First-principles data

[r²SCAN] Mg₂NiIr (space group #225): Im ε_inter at ħω = 0.5 eV = 41, Im ε_inter at ħω = 0.75 eV = 39, Im ε_inter at ħω = 1 eV = 33, Im ε_inter at ħω = 1.25 eV = 26, Im ε_inter at ħω = 1.5 eV = 21, Im ε_inter at ħω = 2 eV = 14
[r2SCAN+rVV10] La₂Y₃ScTe₆ (space group #12): Im ε_inter at ħω = 0.5 eV = 24, Im ε_inter at ħω = 0.75 eV = 9.2, Im ε_inter at ħω = 1 eV = 5.0, Im ε_inter at ħω = 1.25 eV = 3.5, Im ε_inter at ħω = 1.5 eV = 3.3, Im ε_inter at ħω = 2 eV = 3.3
[r²SCAN] GdNiAl₂ (space group #63): Im ε_inter at ħω = 3 eV = 11, Im ε_inter at ħω = 5 eV = 8.4
[r²SCAN] LaMg₅Ga₃ (space group #63): Im ε_inter at ħω = 3 eV = 14, Im ε_inter at ħω = 5 eV = 3.5
[r²SCAN] Ni₃AgSi₆ (space group #166): Im ε_inter at ħω = 0.5 eV = 18, Im ε_inter at ħω = 0.75 eV = 19, Im ε_inter at ħω = 1 eV = 16, Im ε_inter at ħω = 1.25 eV = 18, Im ε_inter at ħω = 1.5 eV = 20, Im ε_inter at ħω = 2 eV = 19
[r²SCAN] CuAuIn (space group #74): Im ε_inter at ħω = 3 eV = 10, Im ε_inter at ħω = 5 eV = 4.9
[r²SCAN] VNi₃Pd₂ (space group #65): Im ε_inter at ħω = 0.5 eV = 88, Im ε_inter at ħω = 0.75 eV = 68, Im ε_inter at ħω = 1 eV = 75, Im ε_inter at ħω = 1.25 eV = 70, Im ε_inter at ħω = 1.5 eV = 58, Im ε_inter at ħω = 2 eV = 37
[r²SCAN] YSc₈ (space group #139): Im ε_inter at ħω = 0.5 eV = 34, Im ε_inter at ħω = 0.75 eV = 32, Im ε_inter at ħω = 1 eV = 27, Im ε_inter at ħω = 1.25 eV = 25, Im ε_inter at ħω = 1.5 eV = 18, Im ε_inter at ħω = 2 eV = 11
[r²SCAN] Sr₂Pd₇ZnP₃ (space group #119): Im ε_inter at ħω = 0.5 eV = 42, Im ε_inter at ħω = 0.75 eV = 37, Im ε_inter at ħω = 1 eV = 53, Im ε_inter at ħω = 1.25 eV = 29, Im ε_inter at ħω = 1.5 eV = 18, Im ε_inter at ħω = 2 eV = 16
[r²SCAN] La₂YRh₄Ga₃ (space group #115): Im ε_inter at ħω = 3 eV = 17, Im ε_inter at ħω = 5 eV = 6.4
[r²SCAN] Sr₂MgPd₄Si₃ (space group #115): Im ε_inter at ħω = 3 eV = 6.3, Im ε_inter at ħω = 5 eV = 5.0
[r²SCAN] MgIn₂Ga₃ (space group #15): Im ε_inter at ħω = 0.5 eV = 238, Im ε_inter at ħω = 0.75 eV = 123, Im ε_inter at ħω = 1 eV = 75, Im ε_inter at ħω = 1.25 eV = 50, Im ε_inter at ħω = 1.5 eV = 35, Im ε_inter at ħω = 2 eV = 21
[r²SCAN] Y5PdAl4 (space group P4/mmm): Im ε_inter at ħω = 3 eV = 14, Im ε_inter at ħω = 5 eV = 5.4
[r²SCAN] Mg₃InGa₈ (space group #156): Im ε_inter at ħω = 0.5 eV = 286, Im ε_inter at ħω = 0.75 eV = 144, Im ε_inter at ħω = 1 eV = 88, Im ε_inter at ħω = 1.25 eV = 60, Im ε_inter at ħω = 1.5 eV = 48, Im ε_inter at ħω = 2 eV = 28
[r²SCAN] Ca₂YSnO (space group #123): Im ε_inter at ħω = 3 eV = 12, Im ε_inter at ħω = 5 eV = 6.5
[r²SCAN] Zr6RuZn5 (space group Cmmm): Im ε_inter at ħω = 0.5 eV = 58, Im ε_inter at ħω = 0.75 eV = 50, Im ε_inter at ħω = 1 eV = 44, Im ε_inter at ħω = 1.25 eV = 32, Im ε_inter at ħω = 1.5 eV = 28, Im ε_inter at ħω = 2 eV = 26
[r²SCAN] W₂Cr (space group #63): Im ε_inter at ħω = 3 eV = 22, Im ε_inter at ħω = 5 eV = 22
[r²SCAN] La₂Ru₅Ga₉ (space group #139): Im ε_inter at ħω = 3 eV = 14, Im ε_inter at ħω = 5 eV = 12
[r²SCAN] BaInSn (space group #156): Im ε_inter at ħω = 3 eV = 13, Im ε_inter at ħω = 5 eV = 6.3
[r2SCAN+rVV10] Bi₂AuSe₂ (space group #11): Im ε_inter at ħω = 3 eV = 22, Im ε_inter at ħω = 5 eV = 6.2
[r²SCAN] LaRuZnGa2 (space group P4/mmm): Im ε_inter at ħω = 3 eV = 13, Im ε_inter at ħω = 5 eV = 8.4
[r²SCAN] PdPt₃Au (space group #12): Im ε_inter at ħω = 3 eV = 9.2, Im ε_inter at ħω = 5 eV = 5.1
[r²SCAN] La₄PtAg₃ (space group #25): Im ε_inter at ħω = 0.5 eV = 77, Im ε_inter at ħω = 0.75 eV = 45, Im ε_inter at ħω = 1 eV = 34, Im ε_inter at ħω = 1.25 eV = 26, Im ε_inter at ħω = 1.5 eV = 18, Im ε_inter at ħω = 2 eV = 9.1
[r²SCAN] CuCoMn4S8 (space group F-43m): Im ε_inter at ħω = 0.5 eV = 51, Im ε_inter at ħω = 0.75 eV = 22, Im ε_inter at ħω = 1 eV = 12, Im ε_inter at ħω = 1.25 eV = 8.9, Im ε_inter at ħω = 1.5 eV = 7.1, Im ε_inter at ħω = 2 eV = 7.2
[r²SCAN] Nb6MnGa (space group Pm-3): Im ε_inter at ħω = 0.5 eV = 119, Im ε_inter at ħω = 0.75 eV = 82, Im ε_inter at ħω = 1 eV = 76, Im ε_inter at ħω = 1.25 eV = 62, Im ε_inter at ħω = 1.5 eV = 46, Im ε_inter at ħω = 2 eV = 28
[r²SCAN] MgPd4Cu (space group C2/m): Im ε_inter at ħω = 0.5 eV = 36, Im ε_inter at ħω = 0.75 eV = 33, Im ε_inter at ħω = 1 eV = 27, Im ε_inter at ħω = 1.25 eV = 24, Im ε_inter at ħω = 1.5 eV = 21, Im ε_inter at ħω = 2 eV = 15
[r2SCAN+rVV10] Hf₃CBi₂ (space group #71): Im ε_inter at ħω = 0.5 eV = 38, Im ε_inter at ħω = 0.75 eV = 30, Im ε_inter at ħω = 1 eV = 17, Im ε_inter at ħω = 1.25 eV = 12, Im ε_inter at ħω = 1.5 eV = 10, Im ε_inter at ħω = 2 eV = 14
[r²SCAN] ScMn₂Sn₂ (space group #139): Im ε_inter at ħω = 0.5 eV = 38, Im ε_inter at ħω = 0.75 eV = 38, Im ε_inter at ħω = 1 eV = 28, Im ε_inter at ħω = 1.25 eV = 22, Im ε_inter at ħω = 1.5 eV = 22, Im ε_inter at ħω = 2 eV = 16
[r²SCAN] LaNiP2 (space group I-4m2): Im ε_inter at ħω = 0.5 eV = 34, Im ε_inter at ħω = 0.75 eV = 28, Im ε_inter at ħω = 1 eV = 12, Im ε_inter at ħω = 1.25 eV = 9.5, Im ε_inter at ħω = 1.5 eV = 10, Im ε_inter at ħω = 2 eV = 12
[r2SCAN+rVV10] SrRuGe (space group #129): Im ε_inter at ħω = 0.5 eV = 1.3, Im ε_inter at ħω = 0.75 eV = 17, Im ε_inter at ħω = 1 eV = 36, Im ε_inter at ħω = 1.25 eV = 36, Im ε_inter at ħω = 1.5 eV = 21, Im ε_inter at ħω = 2 eV = 14
[r²SCAN] Zr₄InSiC₂ (space group #187): Im ε_inter at ħω = 3 eV = 12, Im ε_inter at ħω = 5 eV = 9.4
[r2SCAN+rVV10] La₂IrTe (space group #160): Im ε_inter at ħω = 3 eV = 18, Im ε_inter at ħω = 5 eV = 7.9